Relaxed structures from a DFT study of P on Au's site at the 1/2⟨110⟩ 60° dislocation in Au (Fm-3m)

They can include metastable forms and reference structures, such as a clean host or a free molecule. Learned potentials proposed many of the starting structures, and made any amorphous part.

The defect in the dipole's cell (Au629P), relaxed in PBEsol with the first 420 atoms held:
630
Lattice="43.9403 0 -0.7218 1.2405 28.2963 0.7132 0 0 8.6613" pbc="T T T"
Au 30.898 0.944 -0.379
Au 36.045 0.956 -0.277
Au 27.482 3.318 -0.309
Au 32.586 3.256 -0.284
Au 22.343 3.484 -0.265
Au 42.462 10.467 -0.264
Au 44.093 12.923 -0.321
Au 37.706 3.279 -0.156
Au 29.203 5.614 -0.243
Au 34.266 5.583 -0.192
Au 24.117 5.735 -0.234
Au 30.933 7.942 -0.177
Au 25.957 8.037 -0.189
Au 40.888 8.031 -0.162
Au 37.557 10.347 -0.157
Au 39.202 12.779 -0.186
Au 40.848 15.215 -0.201
Au 42.473 17.647 -0.219
Au 41.219 1.049 -0.068
Au 39.33 5.637 -0.109
Au 35.922 7.942 -0.146
Au 32.637 10.303 -0.128
Au 27.719 10.375 -0.126
Au 29.42 12.727 -0.066
Au 34.316 12.698 -0.105
Au 35.974 15.122 -0.09
Au 37.597 17.567 -0.061
Au 42.842 3.41 -0.025
Au 31.095 15.093 -0.016
Au 32.749 17.485 0.031
Au 39.181 20.022 -0.03
Au 34.386 19.933 0.081
Au 32.21 22.332 0.143
Au 37.485 22.38 0.122
Au 33.931 24.628 0.185
Au 3.418 10.666 0.269
Au 39.146 24.696 0.317
Au 30.442 26.945 0.264
Au 35.608 26.94 0.29
Au 1.867 8.208 0.388
Au 1.799 15.387 0.369
Au 40.818 26.998 0.543
Au 42.774 22.468 0.58
Au 0.494 5.775 0.713
Au 44.384 24.811 0.692
Au 2.457 1.239 0.805
Au 4.097 3.591 0.917
Au 33.466 0.942 1.093
Au 28.332 0.979 1.065
Au 7.662 1.351 1.085
Au 30.035 3.273 1.136
Au 35.143 3.259 1.212
Au 24.919 3.391 1.15
Au 31.735 5.588 1.218
Au 26.666 5.664 1.198
Au 21.545 5.822 1.233
Au 5.761 5.899 1.224
Au 43.357 8.107 1.224
Au 40.011 10.398 1.245
Au 41.647 12.837 1.196
Au 43.294 15.285 1.17
Au 38.634 0.983 1.28
Au 9.334 3.659 1.262
Au 14.542 3.7 1.284
Au 36.798 5.597 1.295
Au 16.305 5.97 1.303
Au 33.429 7.931 1.283
Au 28.44 7.978 1.257
Au 38.409 7.977 1.301
Au 23.492 8.119 1.263
Au 18.646 8.322 1.307
Au 30.175 10.324 1.317
Au 35.1 10.313 1.308
Au 36.76 12.731 1.304
Au 38.409 15.168 1.304
Au 40.026 17.601 1.315
Au 41.597 20.023 1.274
Au 43.805 1.14 1.448
Au 40.27 3.332 1.357
Au 41.872 5.698 1.374
Au 11.007 5.981 1.366
Au 9.122 8.33 1.445
Au 13.89 8.419 1.369
Au 31.869 12.694 1.362
Au 33.537 15.089 1.395
Au 35.174 17.517 1.433
Au 10.721 10.801 1.496
Au 36.775 19.988 1.486
Au 4.005 22.616 1.545
Au 2.067 27.171 1.468
Au 5.866 10.718 1.619
Au 7.485 13.149 1.627
Au 9.132 15.587 1.625
Au 32.012 19.907 1.557
Au 7.477 20.34 1.625
Au 34.857 22.341 1.558
Au 31.326 24.63 1.641
Au 5.604 24.982 1.56
Au 7.237 27.334 1.633
Au 4.296 8.295 1.67
Au 4.246 15.476 1.737
Au 5.88 17.917 1.686
Au 2.531 20.204 1.712
Au 40.108 22.419 1.679
Au 36.535 24.66 1.654
Au 33.023 26.926 1.703
Au 0.971 10.565 1.813
Au 2.598 13.026 1.765
Au 0.98 17.745 1.847
Au 38.207 26.967 1.826
Au 41.772 24.726 1.986
Au 43.414 27.073 2.108
Au 1.488 3.501 2.22
Au 3.093 5.848 2.314
Au 5.052 1.319 2.366
Au 30.898 0.944 2.508
Au 36.045 0.956 2.61
Au 10.262 1.38 2.627
Au 27.482 3.318 2.578
Au 32.586 3.256 2.603
Au 22.343 3.484 2.622
Au 6.723 3.623 2.591
Au 29.203 5.614 2.644
Au 42.462 10.467 2.623
Au 44.093 12.923 2.566
Au 44.024 20.101 2.555
Au 37.706 3.279 2.731
Au 11.938 3.695 2.737
Au 34.266 5.583 2.695
Au 24.117 5.735 2.653
Au 18.942 5.908 2.709
Au 30.933 7.942 2.711
Au 35.922 7.942 2.741
Au 25.957 8.037 2.698
Au 40.888 8.031 2.725
Au 21.054 8.219 2.725
Au 37.557 10.347 2.73
Au 39.202 12.779 2.701
Au 40.848 15.215 2.687
Au 42.473 17.647 2.668
Au 41.219 1.049 2.819
Au 39.33 5.637 2.779
Au 8.383 5.939 2.796
Au 13.651 5.997 2.784
Au 11.514 8.386 2.846
Au 16.263 8.397 2.781
Au 32.637 10.303 2.759
Au 27.719 10.375 2.761
Au 29.42 12.727 2.821
Au 34.316 12.698 2.782
Au 35.974 15.122 2.797
Au 37.597 17.567 2.826
Au 42.842 3.41 2.863
Au 13.146 10.839 2.897
Au 31.095 15.093 2.871
Au 32.749 17.485 2.918
Au 39.181 20.022 2.857
Au 1.439 22.538 2.922
Au 3.031 24.902 2.941
Au 6.713 8.3 2.967
Au 8.297 10.752 2.992
Au 9.92 13.196 3.019
Au 34.386 19.933 2.969
Au 32.21 22.332 3.03
Au 37.485 22.38 3.009
Au 6.548 22.679 3.028
Au 4.653 27.264 2.984
Au 5.044 13.1 3.134
Au 6.69 15.538 3.118
Au 8.333 17.971 3.086
Au 4.998 20.283 3.091
Au 33.931 24.628 3.072
Au 8.168 25.039 3.072
Au 3.418 10.666 3.156
Au 3.428 17.845 3.199
Au 39.146 24.696 3.204
Au 30.442 26.945 3.151
Au 35.608 26.94 3.177
Au 9.827 27.364 3.191
Au 1.867 8.208 3.275
Au 1.799 15.387 3.256
Au 40.818 26.998 3.43
Au 42.774 22.468 3.467
Au 0.494 5.775 3.6
Au 44.384 24.811 3.579
Au 2.457 1.239 3.692
Au 4.097 3.591 3.804
Au 33.466 0.942 3.98
Au 28.332 0.979 3.952
Au 7.662 1.351 3.972
Au 30.035 3.273 4.023
Au 24.919 3.391 4.037
Au 35.143 3.259 4.099
Au 9.334 3.659 4.149
Au 31.735 5.588 4.105
Au 26.666 5.664 4.085
Au 21.545 5.822 4.12
Au 5.761 5.899 4.111
Au 28.44 7.978 4.144
Au 43.357 8.107 4.111
Au 40.011 10.398 4.132
Au 41.647 12.837 4.083
Au 43.294 15.285 4.057
Au 38.634 0.983 4.167
Au 40.27 3.332 4.244
Au 14.542 3.7 4.171
Au 36.798 5.597 4.182
Au 16.305 5.97 4.191
Au 33.429 7.931 4.17
Au 38.409 7.977 4.188
Au 23.492 8.119 4.15
Au 18.646 8.322 4.194
Au 30.175 10.324 4.204
Au 35.1 10.313 4.195
Au 31.869 12.694 4.249
Au 36.76 12.731 4.191
Au 38.409 15.168 4.191
Au 40.026 17.601 4.202
Au 41.597 20.023 4.161
Au 43.805 1.14 4.335
Au 41.872 5.698 4.261
Au 11.007 5.981 4.253
Au 9.122 8.33 4.332
Au 13.89 8.419 4.257
Au 33.537 15.089 4.282
Au 35.174 17.517 4.32
Au 10.721 10.801 4.383
Au 32.012 19.907 4.444
Au 36.775 19.988 4.373
Au 34.857 22.341 4.445
Au 4.005 22.616 4.433
Au 5.604 24.982 4.447
Au 2.067 27.171 4.355
Au 5.866 10.718 4.506
Au 7.485 13.149 4.514
Au 9.132 15.587 4.512
Au 7.477 20.34 4.512
Au 31.326 24.63 4.528
Au 36.535 24.66 4.541
Au 7.237 27.334 4.52
Au 4.296 8.295 4.557
Au 4.246 15.476 4.624
Au 5.88 17.917 4.573
Au 2.531 20.204 4.599
Au 40.108 22.419 4.566
Au 33.023 26.926 4.59
Au 0.971 10.565 4.7
Au 2.598 13.026 4.652
Au 0.98 17.745 4.734
Au 38.207 26.968 4.713
Au 41.772 24.726 4.873
Au 43.414 27.073 4.996
Au 1.488 3.501 5.107
Au 3.093 5.848 5.201
Au 5.052 1.319 5.253
Au 30.898 0.944 5.395
Au 44.024 20.101 5.442
Au 36.045 0.956 5.497
Au 10.262 1.38 5.514
Au 27.482 3.318 5.465
Au 32.586 3.256 5.49
Au 22.343 3.484 5.51
Au 6.723 3.623 5.478
Au 29.203 5.614 5.531
Au 24.117 5.735 5.54
Au 42.462 10.467 5.51
Au 44.093 12.923 5.453
Au 37.706 3.279 5.618
Au 11.938 3.695 5.624
Au 34.266 5.583 5.582
Au 18.942 5.908 5.596
Au 30.933 7.942 5.598
Au 35.922 7.942 5.628
Au 25.957 8.037 5.586
Au 40.888 8.031 5.612
Au 21.054 8.219 5.612
Au 32.637 10.303 5.647
Au 37.557 10.347 5.617
Au 27.719 10.375 5.648
Au 39.202 12.779 5.588
Au 40.848 15.215 5.574
Au 42.473 17.647 5.555
Au 41.219 1.049 5.706
Au 39.33 5.637 5.666
Au 8.383 5.94 5.683
Au 13.651 5.997 5.671
Au 11.514 8.386 5.733
Au 16.263 8.397 5.668
Au 29.42 12.727 5.709
Au 34.316 12.698 5.669
Au 35.974 15.122 5.685
Au 37.597 17.567 5.713
Au 39.181 20.022 5.744
Au 42.842 3.41 5.75
Au 13.145 10.839 5.784
Au 31.095 15.093 5.758
Au 32.749 17.485 5.805
Au 1.439 22.538 5.809
Au 3.031 24.902 5.828
Au 6.713 8.3 5.855
Au 8.297 10.752 5.879
Au 9.92 13.196 5.906
Au 34.386 19.933 5.856
Au 32.21 22.332 5.917
Au 37.485 22.38 5.896
Au 6.548 22.679 5.916
Au 4.653 27.264 5.871
Au 3.418 10.666 6.043
Au 5.044 13.1 6.021
Au 6.69 15.538 6.005
Au 8.333 17.971 5.973
Au 4.998 20.283 5.978
Au 33.931 24.628 5.959
Au 8.168 25.039 5.959
Au 30.442 26.945 6.038
Au 1.799 15.387 6.143
Au 3.428 17.845 6.086
Au 39.146 24.696 6.091
Au 35.608 26.94 6.064
Au 9.827 27.364 6.078
Au 1.867 8.208 6.162
Au 40.818 26.998 6.317
Au 42.774 22.468 6.354
Au 0.494 5.775 6.487
Au 44.384 24.811 6.466
Au 2.457 1.239 6.579
Au 4.097 3.591 6.692
Au 28.332 0.979 6.839
Au 33.466 0.942 6.867
Au 7.662 1.351 6.859
Au 30.035 3.273 6.91
Au 24.919 3.391 6.925
Au 43.294 15.285 6.944
Au 35.143 3.259 6.987
Au 9.334 3.659 7.037
Au 31.735 5.588 6.992
Au 26.666 5.664 6.973
Au 21.545 5.822 7.007
Au 5.761 5.899 6.998
Au 28.44 7.978 7.031
Au 23.492 8.119 7.038
Au 43.357 8.107 6.999
Au 40.011 10.398 7.019
Au 41.647 12.837 6.971
Au 41.597 20.023 7.048
Au 38.634 0.983 7.053
Au 40.27 3.332 7.131
Au 14.542 3.7 7.058
Au 36.798 5.597 7.069
Au 41.872 5.698 7.149
Au 11.007 5.981 7.14
Au 16.305 5.97 7.078
Au 33.429 7.931 7.057
Au 38.409 7.977 7.075
Au 18.646 8.322 7.081
Au 13.89 8.419 7.144
Au 30.175 10.324 7.091
Au 35.1 10.313 7.083
Au 31.869 12.694 7.136
Au 36.76 12.731 7.079
Au 38.409 15.168 7.079
Au 40.026 17.601 7.09
Au 43.805 1.14 7.223
Au 9.122 8.33 7.219
Au 33.537 15.089 7.17
Au 35.174 17.517 7.208
Au 2.067 27.171 7.242
Au 10.721 10.801 7.27
Au 32.012 19.907 7.332
Au 36.775 19.988 7.26
Au 34.857 22.341 7.333
Au 4.005 22.616 7.32
Au 5.604 24.982 7.334
Au 4.296 8.295 7.444
Au 5.866 10.718 7.393
Au 7.485 13.149 7.402
Au 9.132 15.587 7.399
Au 7.477 20.34 7.399
Au 31.326 24.63 7.415
Au 36.535 24.66 7.429
Au 7.237 27.334 7.407
Au 2.598 13.026 7.539
Au 4.246 15.476 7.511
Au 5.88 17.917 7.461
Au 2.531 20.204 7.486
Au 40.108 22.419 7.454
Au 33.023 26.926 7.478
Au 0.971 10.565 7.586
Au 0.98 17.745 7.621
Au 38.207 26.967 7.601
Au 41.772 24.726 7.76
Au 43.414 27.073 7.883
Au 1.488 3.502 7.994
Au 5.052 1.319 8.14
Au 3.093 5.848 8.088
Au 44.024 20.101 8.33
Au 10.262 1.38 8.401
Au 6.723 3.623 8.365
Au 11.938 3.695 8.511
Au 18.942 5.908 8.483
Au 21.054 8.219 8.499
Au 8.383 5.939 8.569
Au 13.651 5.997 8.558
Au 11.514 8.386 8.62
Au 16.263 8.397 8.555
Au 6.713 8.3 8.741
Au 13.146 10.839 8.671
Au 1.439 22.538 8.695
Au 3.031 24.902 8.715
Au 8.297 10.752 8.766
Au 9.92 13.196 8.793
Au 6.548 22.679 8.802
Au 8.168 25.039 8.846
Au 4.653 27.264 8.757
Au 5.044 13.1 8.908
Au 6.69 15.538 8.892
Au 8.333 17.971 8.86
Au 4.998 20.283 8.865
Au 3.428 17.845 8.973
Au 9.827 27.364 8.965
Au 25.764 1.053 -0.357
Au 20.597 1.248 -0.281
Au 17.148 3.659 -0.186
Au 24.54 12.89 -0.037
Au 26.215 15.228 0.033
Au 21.349 15.451 0.069
Au 27.893 17.571 0.101
Au 23.041 17.779 0.142
Au 29.633 19.936 0.148
Au 24.826 20.123 0.204
Au 26.942 22.432 0.222
Au 28.727 24.679 0.232
P 20.17 20.718 0.344
Au 21.835 22.652 0.29
Au 23.553 24.873 0.312
Au 25.28 27.105 0.33
Au 18.396 25.014 0.354
Au 20.109 27.295 0.408
Au 23.184 1.145 1.121
Au 18.011 1.334 1.201
Au 12.849 1.399 1.22
Au 19.751 3.581 1.219
Au 25.275 10.453 1.323
Au 20.419 10.669 1.356
Au 15.574 10.832 1.417
Au 26.977 12.796 1.391
Au 22.107 13.006 1.424
Au 12.355 13.236 1.533
Au 17.24 13.198 1.471
Au 28.653 15.142 1.455
Au 23.783 15.336 1.496
Au 18.915 15.551 1.524
Au 30.32 17.503 1.513
Au 14.022 15.635 1.562
Au 25.467 17.675 1.569
Au 20.602 17.906 1.573
Au 10.79 18.009 1.616
Au 15.719 18.007 1.597
Au 27.242 20.018 1.625
Au 17.464 20.343 1.637
Au 12.458 20.393 1.634
Au 29.562 22.362 1.627
Au 9.081 22.723 1.624
Au 22.385 20.218 1.674
Au 24.37 22.526 1.71
Au 14.142 22.738 1.7
Au 26.139 24.769 1.719
Au 10.732 25.063 1.704
Au 27.864 27.012 1.737
Au 19.208 22.676 1.753
Au 20.957 24.96 1.794
Au 15.843 25.054 1.788
Au 22.692 27.205 1.816
Au 12.408 27.382 1.825
Au 17.541 27.355 1.867
Au 25.761 1.05 2.532
Au 20.597 1.245 2.607
Au 15.43 1.386 2.666
Au 17.148 3.66 2.702
Au 22.842 10.554 2.778
Au 17.997 10.771 2.828
Au 24.541 12.891 2.85
Au 19.676 13.115 2.888
Au 14.796 13.236 2.942
Au 26.215 15.23 2.92
Au 21.351 15.449 2.957
Au 11.575 15.626 3.032
Au 16.47 15.606 2.987
Au 27.891 17.571 2.988
Au 23.038 17.784 3.028
Au 13.254 18.023 3.047
Au 18.172 17.958 3.034
Au 29.632 19.937 3.036
Au 24.826 20.117 3.094
Au 19.92 20.284 3.088
Au 9.961 20.378 3.066
Au 14.952 20.385 3.092
Au 26.942 22.431 3.113
Au 11.611 22.74 3.11
Au 28.725 24.679 3.121
Au 21.779 22.617 3.189
Au 16.671 22.71 3.164
Au 23.539 24.862 3.2
Au 18.39 25.012 3.243
Au 13.29 25.069 3.202
Au 25.274 27.1 3.219
Au 20.106 27.293 3.297
Au 14.978 27.381 3.304
Au 23.181 1.143 4.009
Au 18.009 1.333 4.089
Au 12.849 1.399 4.107
Au 19.75 3.581 4.106
Au 25.275 10.452 4.21
Au 20.418 10.669 4.243
Au 15.572 10.83 4.304
Au 26.977 12.795 4.278
Au 22.11 12.996 4.309
Au 28.652 15.142 4.342
Au 12.355 13.235 4.42
Au 17.238 13.196 4.357
Au 23.783 15.34 4.382
Au 18.914 15.544 4.415
Au 14.023 15.634 4.448
Au 30.32 17.503 4.399
Au 25.466 17.673 4.458
Au 20.614 17.886 4.481
Au 10.791 18.008 4.504
Au 15.717 18.007 4.486
Au 27.238 20.015 4.513
Au 12.45 20.393 4.521
Au 17.445 20.356 4.543
Au 29.561 22.362 4.514
Au 9.079 22.723 4.511
Au 22.384 20.22 4.562
Au 24.34 22.514 4.591
Au 14.144 22.738 4.587
Au 19.215 22.663 4.627
Au 26.12 24.76 4.605
Au 10.732 25.063 4.591
Au 27.857 27.007 4.624
Au 20.949 24.951 4.678
Au 15.842 25.052 4.678
Au 22.685 27.198 4.703
Au 12.408 27.381 4.712
Au 17.541 27.348 4.756
Au 25.76 1.049 5.417
Au 20.595 1.244 5.492
Au 15.429 1.385 5.551
Au 17.148 3.66 5.589
Au 22.842 10.553 5.667
Au 17.997 10.77 5.715
Au 24.54 12.89 5.735
Au 19.675 13.112 5.776
Au 14.796 13.237 5.829
Au 26.215 15.228 5.807
Au 21.353 15.439 5.837
Au 11.575 15.626 5.919
Au 16.47 15.608 5.874
Au 27.892 17.57 5.875
Au 23.04 17.783 5.923
Au 13.254 18.024 5.935
Au 18.17 17.961 5.93
Au 29.633 19.936 5.922
Au 24.818 20.116 5.992
Au 19.911 20.28 6.003
Au 9.962 20.378 5.956
Au 14.948 20.386 5.975
Au 26.935 22.43 5.996
Au 11.611 22.74 5.996
Au 28.723 24.678 6.005
Au 21.77 22.606 6.055
Au 16.675 22.707 6.056
Au 23.53 24.859 6.089
Au 18.394 24.999 6.137
Au 13.289 25.069 6.09
Au 25.271 27.097 6.106
Au 20.103 27.29 6.182
Au 14.976 27.382 6.191
Au 23.181 1.144 6.894
Au 18.01 1.333 6.974
Au 12.849 1.399 6.994
Au 19.75 3.581 6.993
Au 25.275 10.454 7.097
Au 20.419 10.668 7.131
Au 15.572 10.831 7.19
Au 26.976 12.795 7.165
Au 22.107 13.003 7.199
Au 17.238 13.198 7.244
Au 28.653 15.142 7.229
Au 12.356 13.236 7.306
Au 23.783 15.332 7.269
Au 18.913 15.548 7.304
Au 14.023 15.637 7.335
Au 30.32 17.502 7.287
Au 25.468 17.671 7.346
Au 20.604 17.885 7.376
Au 10.79 18.01 7.391
Au 15.719 18.01 7.377
Au 27.242 20.017 7.397
Au 17.459 20.343 7.443
Au 12.458 20.394 7.41
Au 29.56 22.361 7.401
Au 9.081 22.723 7.398
Au 22.343 20.209 7.453
Au 24.354 22.521 7.47
Au 19.222 22.628 7.51
Au 14.142 22.737 7.473
Au 26.133 24.767 7.49
Au 10.732 25.063 7.478
Au 27.863 27.01 7.51
Au 20.95 24.954 7.561
Au 15.842 25.053 7.564
Au 22.686 27.203 7.59
Au 12.407 27.382 7.599
Au 17.54 27.353 7.641
Au 15.429 1.387 8.439
Au 22.842 10.556 8.554
Au 17.997 10.77 8.602
Au 19.675 13.114 8.663
Au 14.794 13.233 8.716
Au 11.575 15.626 8.805
Au 16.464 15.598 8.761
Au 13.253 18.022 8.821
Au 18.178 17.973 8.813
Au 9.964 20.379 8.842
Au 14.957 20.386 8.866
Au 11.612 22.741 8.884
Au 16.674 22.711 8.938
Au 13.29 25.069 8.977
Au 14.977 27.382 9.078

The defect in the perfect supercell (Au242P), relaxed in PBEsol with the first 39 atoms held:
243
Lattice="22.5026 0 1.4436 12.5015 21.2157 1.4436 0 0 8.6613" pbc="T T T"
Au 7.501 7.072 1.444
Au 9.168 9.429 1.444
Au 8.334 4.715 2.887
Au 10.001 7.072 2.887
Au 6.667 9.429 2.887
Au 11.668 9.429 2.887
Au 26.67 9.429 2.887
Au 18.336 11.787 2.887
Au 23.336 11.787 2.887
Au 20.002 14.144 2.887
Au 21.669 16.501 2.887
Au 7.501 7.072 4.331
Au 9.168 9.429 4.331
Au 20.836 11.787 4.331
Au 22.503 14.144 4.331
Au 8.334 4.715 5.774
Au 10.001 7.072 5.774
Au 6.667 9.429 5.774
Au 11.668 9.429 5.774
Au 26.67 9.429 5.774
Au 18.336 11.787 5.774
Au 23.336 11.787 5.774
Au 20.002 14.144 5.774
Au 21.669 16.501 5.774
Au 7.501 7.072 7.218
Au 9.168 9.429 7.218
Au 20.836 11.787 7.218
Au 22.503 14.144 7.218
Au 8.334 4.715 8.661
Au 10.001 7.072 8.661
Au 6.667 9.429 8.661
Au 11.668 9.429 8.661
Au 26.67 9.429 8.661
Au 18.336 11.787 8.661
Au 23.336 11.787 8.661
Au 20.002 14.144 8.661
Au 21.669 16.501 8.661
Au 20.836 11.787 10.105
Au 22.503 14.144 10.105
Au 2.506 0 1.444
Au 7.501 0 1.438
Au 12.494 -0.001 1.445
Au 19.18 2.346 1.439
Au 4.165 2.356 1.439
Au 9.162 2.357 1.442
Au 14.16 2.358 1.446
Au 5.833 4.713 1.442
Au 10.833 4.714 1.442
Au 15.834 4.721 1.444
Au 12.502 7.073 1.443
Au 17.505 7.072 1.442
Au 14.171 9.43 1.441
Au 10.834 11.787 1.443
Au 15.835 11.789 1.442
Au 12.501 14.149 1.442
Au 14.167 16.509 1.442
Au 17.481 0.003 1.464
Au 5.012 0 2.882
Au 9.996 -0.001 2.887
Au 15.001 0.001 2.887
Au 21.672 2.345 2.88
Au 1.667 2.354 2.881
Au 6.663 2.358 2.884
Au 11.662 2.355 2.885
Au 16.663 2.367 2.889
Au 3.332 4.714 2.884
Au 13.332 4.716 2.885
Au 18.342 4.706 2.88
Au 23.334 4.71 2.884
Au 5 7.071 2.886
Au 15.003 7.075 2.886
Au 20.004 7.067 2.885
Au 25.003 7.071 2.884
Au 16.671 9.429 2.884
Au 21.669 9.428 2.887
Au 8.334 11.785 2.887
Au 13.335 11.785 2.884
Au 28.338 11.788 2.886
Au 10.001 14.143 2.884
Au 15.002 14.146 2.885
Au 25.004 14.144 2.887
Au 30.006 14.146 2.886
Au 11.67 16.5 2.889
Au 16.668 16.505 2.885
Au 26.672 16.501 2.887
Au 31.676 16.508 2.888
Au 13.33 18.866 2.881
Au 18.337 18.86 2.884
Au 23.338 18.858 2.887
Au 28.341 18.854 2.885
Au 33.342 18.879 2.876
Au 2.507 -0.001 4.319
Au 7.501 -0.001 4.33
Au 12.499 0 4.329
Au 17.509 0.005 4.333
Au 19.17 2.346 4.327
Au 4.164 2.355 4.328
Au 9.165 2.357 4.328
Au 14.161 2.36 4.329
Au 5.833 4.713 4.329
Au 10.833 4.713 4.33
Au 15.832 4.72 4.328
Au 20.837 4.703 4.326
Au 12.501 7.072 4.33
Au 17.506 7.066 4.328
Au 22.502 7.066 4.327
Au 14.169 9.431 4.33
Au 19.169 9.428 4.329
Au 24.168 9.428 4.33
Au 10.834 11.789 4.33
Au 15.835 11.786 4.329
Au 25.836 11.786 4.331
Au 12.505 14.139 4.329
Au 17.501 14.145 4.33
Au 27.504 14.143 4.33
Au 14.169 16.507 4.33
Au 19.168 16.502 4.33
Au 24.171 16.502 4.331
Au 29.173 16.5 4.331
Au 15.833 18.86 4.327
Au 20.836 18.858 4.329
Au 25.84 18.859 4.33
Au 30.84 18.853 4.336
Au 12.5 21.209 4.324
Au 32.517 21.199 4.312
Au 4.997 -0.001 5.77
Au 9.999 -0.002 5.774
Au 14.998 0 5.773
Au 21.672 2.348 5.769
Au 1.661 2.352 5.769
Au 6.666 2.356 5.771
Au 11.663 2.355 5.773
Au 16.662 2.367 5.769
Au 3.332 4.713 5.771
Au 13.332 4.715 5.772
Au 18.342 4.707 5.774
Au 23.335 4.71 5.77
Au 5 7.07 5.773
Au 15.001 7.076 5.774
Au 20.005 7.068 5.77
Au 25.003 7.071 5.772
Au 16.67 9.43 5.773
Au 21.669 9.428 5.772
Au 8.335 11.787 5.774
Au 13.334 11.788 5.777
Au 28.337 11.787 5.775
Au 10.002 14.145 5.776
Au 15.002 14.146 5.772
Au 25.004 14.145 5.774
Au 30.004 14.143 5.774
Au 11.671 16.502 5.772
Au 16.668 16.504 5.773
Au 26.674 16.502 5.775
Au 31.675 16.496 5.775
Au 13.333 18.865 5.774
Au 18.336 18.86 5.772
Au 23.337 18.859 5.774
Au 28.341 18.862 5.775
Au 33.34 18.858 5.776
Au 2.496 0.003 7.211
Au 7.496 0 7.215
Au 17.479 0.003 7.2
Au 22.491 -0.002 7.224
Au 19.178 2.347 7.219
Au 4.164 2.356 7.213
Au 9.165 2.356 7.216
Au 14.159 2.356 7.212
Au 5.833 4.713 7.216
Au 10.832 4.713 7.218
Au 15.835 4.721 7.212
Au 20.839 4.709 7.216
Au 12.502 7.073 7.218
Au 17.506 7.074 7.215
Au 22.503 7.069 7.214
Au 14.17 9.432 7.218
Au 19.171 9.428 7.215
Au 24.169 9.428 7.217
Au 10.834 11.787 7.218
Au 15.835 11.79 7.217
Au 25.836 11.786 7.218
Au 12.5 14.15 7.218
Au 17.501 14.145 7.218
Au 27.505 14.145 7.219
Au 14.167 16.507 7.217
Au 19.17 16.502 7.216
Au 24.171 16.502 7.217
Au 29.175 16.503 7.218
Au 15.836 18.86 7.215
Au 20.835 18.858 7.216
Au 25.838 18.86 7.217
Au 30.844 18.854 7.215
Au 32.518 21.204 7.241
Au 4.996 0 8.657
Au 9.999 0 8.66
P 19.581 0.155 8.664
Au 21.672 2.331 8.654
Au 1.663 2.35 8.656
Au 6.664 2.358 8.658
Au 11.663 2.356 8.66
Au 16.64 2.374 8.66
Au 3.332 4.71 8.658
Au 13.335 4.714 8.659
Au 18.336 4.714 8.658
Au 23.338 4.711 8.657
Au 5 7.07 8.661
Au 15.004 7.074 8.66
Au 20.005 7.072 8.659
Au 25.003 7.071 8.66
Au 16.672 9.432 8.659
Au 21.67 9.429 8.661
Au 8.335 11.787 8.661
Au 13.333 11.791 8.661
Au 28.337 11.787 8.661
Au 10.002 14.147 8.66
Au 15 14.148 8.66
Au 25.005 14.145 8.662
Au 30.006 14.147 8.661
Au 11.666 16.512 8.661
Au 16.669 16.504 8.659
Au 26.673 16.503 8.661
Au 31.677 16.51 8.663
Au 13.333 18.871 8.659
Au 18.339 18.859 8.661
Au 23.336 18.857 8.659
Au 28.34 18.856 8.664
Au 33.344 18.882 8.674
Au 24.997 21.212 8.659
Au 22.488 -0.001 10.084
Au 20.84 4.707 10.096
Au 22.503 7.07 10.103
Au 19.171 9.428 10.104
Au 24.17 9.429 10.104
Au 25.837 11.788 10.105
Au 17.502 14.145 10.104
Au 27.508 14.147 10.104
Au 19.17 16.502 10.104
Au 24.17 16.501 10.105
Au 29.18 16.51 10.105
Au 15.834 18.862 10.102
Au 20.839 18.859 10.104
Au 25.834 18.856 10.104
Au 30.872 18.878 10.104
Au 27.488 21.213 10.105
